Computed values

Task: estimate the ωB97M-V//ωB97X-D3(BJ) result for the gas-phase dissociative ionization e⁻ + Rh(thd)(CO) → Rh(CO) + thd⁺ (rearranged) + 2 e⁻ (thd: 2,2,6,6-tetramethyl-3,5-heptanedionato) (remark: not checked against measurements).
Answer: thermodynamic threshold energy at 0 K 9.46 eV

Task: estimate the ωB97M-V//ωB97X-D3(BJ) result for the gas-phase dissociative electron attachment e⁻ + TeCl(NHMe) → TeCl⁻ + NHMe (remark: not checked against measurements).
Answer: thermodynamic threshold energy at 0 K -0.16 eV

Q: What does ωB97M-V//ωB97X-D3(BJ) give for the gas-phase dissociative electron attachment e⁻ + RuCpMe(CO)2 → RuMe(CO)2 + Cp⁻ (remark: not checked against measurements)?
A: The thermodynamic threshold energy at 0 K is 2.41 eV.

Q: What does B2GP-PLYP-D3(BJ)//ωB97X-D3(BJ) give for the gas-phase ion-pair formation e⁻ + Mg(NEt2)(OH) → Mg(NEt2)⁺ (rearranged) + OH⁻ + e⁻ (remark: not checked against measurements)?
A: The thermodynamic threshold energy at 0 K is 9.54 eV.